First-principles data

A Fe_Ni center in cubic MgCeNi₄ [#216] (substituted fraction x = 1/32) was studied in PBEsol (remark: doubtful: the moment doesn't fit the electron count, so bands are partly filled on this k-mesh), where its cell spin magnetic moment equals 2.723 μB and its highest spin moment of any atom equals 2.034 μB.
The (010) surface plane of monoclinic Sc₃Hf₂NbN₆ [#12] (thickness t = 9.4 Å) was studied in HSE06, where its E_vac − EF equals 2.77 eV.